Simulation summary

With r2SCAN+SOC, we obtain for the (100) Pu2Pt2In surface (P4/mbm) (d_slab = 3.8 Å) (remark: not the ground state) a WF of 2.75 eV. Calculations on the (010) NbMoAl6 surface (C2/m) (d_slab = 7.7 Å) with PBEsol yield a WF of 4.50 eV. With PBEsol, we obtain for the (100) Cs2VF4 surface (I4/mmm) (d_slab = 4.2 Å) (remark: not the ground state) a WF of 1.16 eV. With PBEsol, we obtain for the (010) surface of Sc3AsTe (P21/m) (7.9 Å film) a WF of 3.54 eV. With HSE06, we obtain for the (100) surface of LaMnFeSi2 (I-4m2) (7.9 Å film) a WF of 3.71 eV. Calculations on the (0001) Ir2CuAl4 surface (R-3m) (d_slab = 13.3 Å) with HISS+SOC yield a WF of 3.98 eV. With SCAN+rVV10, we obtain for a (110) film of InSb (about 8 Å thick, with P for the outermost Sb) a WF of 4.96 eV. Calculations on the (10-10) Sc3AgIn2 surface (P-3m1) (d_slab = 8.5 Å) with r2SCAN+rVV10 yield a WF of 3.71 eV.